{"compound": "B₂AsSb", "space_group": "R3m, #160", "system": "under biaxial strain of +1.6% in the (0001) plane", "method": "PBEsol+D3", "atomic volume [Å³/atom]": 16}